Calculated properties

HSE06 ΔSCF predicts that an As atom (bonded to 1 Ga at 2.42 Å, 1 Al at 2.47 Å and 1 In at 2.66 Å; 5.5 Å from the defect's centre; 1.0 Å into the In0.5Ga0.5As from the interface) at a regular As-As bond with added 2 H (charge 0; 1.2 Å into the In0.5Ga0.5As from the interface) in a stack of Al2O3 on As-terminated In0.5Ga0.5As(001) (remark: atoms' shifts narrowly missed their lab check; one small model of the interface; the alloy is an ordered stand-in; atoms move off their sites) has a shift in the arsenic 3d core-electron binding energy from its mean inside the pristine In$_{0.5}$Ga$_{0.5}$As of -0.36 eV.
PBEsol on HSE06 geometries predicts that the Be$_{\mathrm{C}}$–C$_{\mathrm{i}}$ complex in cubic diamond (carbon) (charge -1, spin 1/2, about C1 symmetry, nucleus: C with 3 C at 1.51 to 1.53 Å and 1 Be at 1.65 Å, 2.25 Å from the atom with the most spin) (remark: this charge is never the stable one) has a ¹³C isotropic hyperfine parameter a$_{iso}$ of 48.3 MHz, an axial component b of the carbon-13 hyperfine tensor (A∥ = a + 2b) of 6.53 MHz and a Voronoi spin population of the atom of 0.060 electrons.
HSE06 on r²SCAN geometries gives a Zn atom (bonded to 4 O at 1.91 to 2.09 Å) (the higher in coupling of 2 such) in amorphous phase of In-Ga-Zn-O with 1:1:4 cation stoichiometry (defect-free, melt-quenched sample 6) (remark: such values missed their lab check; a learned potential made the glass) a C_Q (e²qQ/h) of ⁶⁷Zn of 23.5 MHz.
r²SCAN ΔSCF on r²SCAN+rVV10 geometries gives an N atom (bonded to C and Ta) of intact adsorbed Ta(NtBu)(NEt2)3 on TiSi$_{2}$(001) (Strukturbericht C54, clean surface) (adsorbate coverage of 0.64 per nm²) (remark: its lab check passed, but had no case like this; the thin slab distorts; the surface is metastable, as it has a lower form; partly dissociated, with a bond stretched by over 18%; at best metastable, as a reacted form is lower; a bond of the surface opens) a N 1s BE (vs. E$_{F}$, one-point calibration to experiment) of 396.86 eV.
B3LYP-D4/C-PCM predicts that the intermediate in the aqueous cleavage of the Si-N bond of Si(OSiH3)3-NHSiH3 (a cluster model of silicon oxynitride) by H3PO4 with H3O⁺ (3 further explicit waters, etchant at 1 mol/L, its parts already together, associative path; at this point: adduct) has a length of the Si–N bond to the leaving group of 2.005 Å.
ωB97M-V//ωB97X-D3(BJ) gives the product complex of the gas-phase protolysis Ru(C2H5)Cp(CO)2 + PH3 → Ru(C2H5)(PH2)(CO)2 + CpH (singlet) (remark: not checked against measurements) an enthalpy at 298 K with respect to the infinitely separated reactants of 83.6 kJ mol⁻¹.
rev-vdW-DF2 predicts that Co(CO)$_{4}$* ⟶ Co(CO)$_{3}$* + CO* on Co/Si-terminated CoSi(100) with a N(CH$_{3}$)$_{2}$ areal density of 2.6 per nm² (surface cell area 1.17 nm²) (remark: this method missed its lab check on clean surfaces' barriers; the barrier may be too high, as the path starts above the reactants' lowest state; the saddle is mainly another motion than the bond's breaking) has a transition-state energy relative to the gas-phase reactant of -2.29 eV.
LAK on r²SCAN geometries predicts that a Ga atom (neighbours O at 1.84, 1.88 and 1.98 Å; H at 1.61 and 1.78 Å; nearest metal Ga at 3.06 Å; 1.58 Å from the defect) at an O vacancy holding two H (charge 0; as two H on metals; the missing O was bonded to 3 Ga; nearest metals Ga at 1.6 Å, Ga at 2.0 Å, Ga at 2.1 Å, Ga at 3.0 Å and Ga at 3.6 Å) in amorphous Ga$_{2}$O$_{3}$ (remark: such values missed their lab check; a learned potential made the glass) has a ⁷¹Ga QCC (C_Q) of -14.5 MHz and a quadrupole asymmetry parameter η of 0.70.